DFT results

| formula | space group | case | functional | result |
|---|---|---|---|---|
| IrRbCsF₆ | P312, No. 149 | 193Ir Mössbauer spectrum | r²SCAN | quadrupole splitting (Ir) 7.03 mm/s; field gradient Vzz (Ir) 45.6 ×10²¹ V/m²; field gradient's asymmetry (Ir) 0.00 |
| Bi₂AuK₂Cs₃ | R3̄m, No. 166 | 197Au Mössbauer spectrum | r2SCAN+rVV10 | quadrupole splitting (Au) -4.88 mm/s; field gradient Vzz (Au) -46.0 ×10²¹ V/m²; field gradient's asymmetry (Au) 0.00 |
| Au₂Ag₃Sr₂ | C2/m, No. 12 | 197Au Mössbauer spectrum | r²SCAN | quadrupole splitting (Au) 2.46 mm/s; field gradient Vzz (Au) 22.6 ×10²¹ V/m²; field gradient's asymmetry (Au) 0.39 |
| SrRuIrB2 | I-4m2 | 193Ir Mössbauer spectrum | r²SCAN | quadrupole splitting (Ir) 6.35 mm/s; field gradient Vzz (Ir) 41.2 ×10²¹ V/m²; field gradient's asymmetry (Ir) 0.00 |
| Zn₃AuHf₄ | Pmm2, No. 25 | 197Au Mössbauer spectrum | r²SCAN | quadrupole splitting (Au) 4.27 mm/s; field gradient Vzz (Au) 40.2 ×10²¹ V/m²; field gradient's asymmetry (Au) 0.08 |
| Au₂PdCa₄ | R3̄m, No. 166 | 197Au Mössbauer spectrum | r²SCAN | quadrupole splitting (Au) -0.55 mm/s; field gradient Vzz (Au) -5.23 ×10²¹ V/m²; field gradient's asymmetry (Au) 0.00 |
| Au₂RhBa₆O | P2₁/c, No. 14 | 197Au Mössbauer spectrum | r²SCAN | quadrupole splitting (Au) 0.95 mm/s; field gradient Vzz (Au) 8.39 ×10²¹ V/m²; field gradient's asymmetry (Au) 0.63 |
| AuRh₃La₆ | P2₁/m, No. 11 | 197Au Mössbauer spectrum | r²SCAN | quadrupole splitting (Au) -1.25 mm/s; field gradient Vzz (Au) -11.2 ×10²¹ V/m²; field gradient's asymmetry (Au) 0.53 |